Crystal  Space group  Case  Functional  Remark  Result
Sr5Ge2Sb  Fmmm  neutral Sb-on-Ge antisite, 32-atom cell  PBEsol  -  density of states within about 0.4 eV of the Fermi energy 0.384 states/eV per atom
CoPd2Ni4  R3m  (11-20) surface, 3.9 Å film  r²SCAN  -  magnetic moment per atom 0.89 Bohr magnetons per atom
KZrTe2  R3m  Br substituting for Te (site 2 of 2), 1 in 14  HSE06  doubtful: the cells may differ in a second way, such as a distortion that only some of them made, so their differences needn't come from the stated change  density of states within about 0.4 eV of the Fermi energy 0.246 states/eV per atom
K3Nb2BiO9  P-3m1  -  r²SCAN  -  lattice parameter a 5.727 Å; unit-cell edge length c 7.019 Å
tetragonal InAl2As2Sb  I-4m2, tetragonal  -  SevenNet-l3i5 (machine-learned potential)  -  compression modulus 55 GPa
orthorhombic YLuCl3F3  Fmm2, orthorhombic  -  r²SCAN  doubtful  hole effective mass m_h* harmonically averaged over directions 1.476 m_0
rhombohedral BaMnS2O8  R-3, rhombohedral  neutral oxygen-site vacancy (4-fold site), 36-atom cell  r2SCAN+rVV10  -  total spin magnetic moment of the cell 15 Bohr magnetons; largest on-site spin moment 4.458 Bohr magnetons
WNi2  P6/mmm  -  AM05  -  calculated band-gap energy 0.00 eV